Simulation summary

Within PET-MAD-S 1.6+D3(BJ) (machine-learned potential), CdHg2Zn3S6 (space group P3m1) is found to have a bulk modulus K of 67 GPa. Hf3WO8 (hafnium tungsten oxide) (space group Immm, orthorhombic) was studied in SevenNet-l3i5 (machine-learned potential), where its bulk modulus K equals 198 GPa. Within GGA-PBEsol, GaBa2SbO6 (space group Fm-3m, cubic) is found to have a bulk modulus K of 153 GPa. Within PET-MAD-S 1.6+D3(BJ) (machine-learned potential), Zn6Se5O (space group P31m, trigonal) is found to have a bulk modulus K of 73 GPa. Within GGA-PBEsol, intermetallic NbAu4 (space group I4/m, tetragonal) is found to have a bulk modulus K of 190 GPa. Within HSE, intermetallic SrTaPt (space group P4/nmm, tetragonal) is found to have a bulk modulus K of 73 GPa. Within GGA-PBEsol, ordered In0.5Ga0.25Al0.25As0.25Sb0.75 (space group Cm, monoclinic) is found to have a bulk modulus K of 50 GPa. HfZrNbN2 (space group R3m) was studied in GGA-PBEsol, where its bulk modulus K equals 239 GPa. Within PET-OMat-S (machine-learned potential), ordered Zn0.5Mg0.5Se0.25Te0.75 (space group R3m, rhombohedral) is found to have a bulk modulus K of 40 GPa. ordered K0.5Cs0.5LiS (space group P4mm, tetragonal) was studied in GGA-PBEsol, where its bulk modulus K equals 22 GPa. Within WC, intermetallic MgLaAlPb2 (space group P3m1, trigonal) is found to have a bulk modulus K of 51 GPa. Within GGA-PBEsol, ordered Ru2NiAl0.5In2.5 (space group I4/mmm, tetragonal) is found to have a bulk modulus K of 172 GPa.